The B(Al)–Ca(Al) complex in 2H-AlN (charge 0, spin 1/2, about Cs symmetry, nucleus: N with 1 B at 1.44 Å, 2 Al at 1.89 Å and 1 Ca at 2.25 Å, 3.36 Å from the atom with the most spin) was studied in r²SCAN on HSE06 geometries, where its quadrupole coupling eQVzz/h of ¹⁴N equals 1.02 MHz and its net spin on the atom (in its Voronoi cell) equals 0.029 electrons.